| formula | symmetry | system | functional | remark | result |
|---|---|---|---|---|---|
| Al3 Ga1 P2 Sb2 | Amm2 | -1% uniaxial strain along [001] | optB88-vdW | - | hole effective mass (harmonic mean over directions) 0.196 m_0 |
| Hf2 S2 Se4 W1 | P3m1 | - | RPA@r²SCAN | doubtful: it includes the strain energy of another functional's geometry | formation energy -1.13 eV per atom |
| Ge1 Nb3 O6 | P6322 | +1.6% biaxial strain in the (0001) plane, other dimensions held | optPBE-vdW | - | theoretical band gap E_g 0.00 eV |
| Co3 Ge2 Te2 | R-3m | - | DFT-LDA | doubtful: it includes the strain energy of another functional's geometry | formation energy 0.11 eV per atom |